PBEsol+D3(BJ) gives a two-dimensional crystal of In3Ga3SeS2Te3 (remark: doubtful: it includes the strain energy of another functional's geometry) an energy of mixing from InGaSeTe and InGaSTe as such sheets of -1.211 meV/atom.